Calculated properties

HSEsol predicts that ordered Si0.5Ge0.5 in P4_322 (-1.2% strain applied along the [001] axis) has a calculated smallest direct gap of 0.784 eV.
mBEEF gives LaIr2Zn2B (lanthanum iridium zinc boride) in P4/mmm an energy of formation of -0.55 eV per atom.
r²SCAN+SOC predicts that Zn2InN (zinc indium nitride) in R-3m has a volume of 15.0 Å³ per atom.
GGA-PBEsol predicts that Au2LaB2C in I4/mmm has a bulk modulus of 164 GPa.